First-principles data

compound & symmetry & system & theory & electron work function [eV] \\
\hline
tetragonal CaGe$_2$IrMn(001) surface & #119 & terminated by half a plane of Ca, with Ge beneath & r2SCAN & 2.30 \\